DFT results

V_As near the interface of coherently strained Al0.25Ga0.75As on GaAs(001), 5.0 Å deep in Al0.25Ga0.75As from interface 1, site coordinated by 1 Al and 3 Ga; hybrid DFT (HSE06) (remark: one site in one model; this method missed its lab check); Fermi-contact term A_iso for Ga-69, atom of highest spin density, q = 0 1685.7 MHz
missing O atom near the interface of noncrystalline SiO2 with the β-Ga2O3(-201) surface, site with 3 Ga nearest neighbours, 0.9 Å into β-Ga2O3 from interface 2; hybrid DFT (HSE06) (remark: one site in one model; this method missed its lab check); Fermi-contact term A_iso for Ga-69, atom of highest spin density, q = +1 2441.1 MHz
V_N near the interface of coherently strained Al0.5Ga0.5N on GaN(0001), GaN side of interface 2, the N-face (000-1) of GaN facing Al0.5Ga0.5N, 3.6 Å in, 4 Ga neighbours; hybrid DFT (HSE06) (remark: one site in one model; this method missed its lab check); Fermi-contact term A_iso for Ga-69, atom of highest spin density, q = +2 83.3 MHz
V_N–F complex near the Si3N4/polar Al0.25Ga0.75N interface, in Al0.25Ga0.75N, 1.4 Å from the metal-polar Al0.25Ga0.75N(0001)/Si3N4 interface (no. 1); hybrid DFT (HSE06) (remark: one site in one model; this method missed its lab check); Fermi-contact term A_iso for Ga-69, atom of highest spin density, q = +1 1821.9 MHz
nitrogen vacancy near the interface of (0001)-oriented GaN with HfO2, GaN side of interface 2, the N-face (000-1) of GaN facing HfO2, 6.2 Å in, 4 Ga neighbours; hybrid DFT (HSE06) (remark: one site in one model; this method missed its lab check); Fermi-contact term A_iso for Ga-69, atom of highest spin density, q = 0 900.7 MHz